Simulation summary

r2SCAN on r2SCAN+rVV10 geometries run on hydroxylated (-111) face of monoclinic-phase ZrO2 bearing 4.5 bridging OH groups per square nanometer, N atom (bonded to 2 C and Si; accepting an H bond from O) of intact adsorbed SiH2(NEt2)2, surface coverage 0.75 nm⁻² (remark: a bond of the surface opens) finished: ground-state Bader charge of N = -1.53 e, final-state partial charge on N from Bader analysis, including the charge of the core hole = -1.33 e, extra electrons in the adsorbate's Bader volumes with the core hole relative to the ground state (overestimate of charge transfer) = 0.19